DFT results

Q: What does HSE06 give for TiTa₂Ru₄Al (space group R3̄m)?
A: The calculated E_gap is 0.00 eV.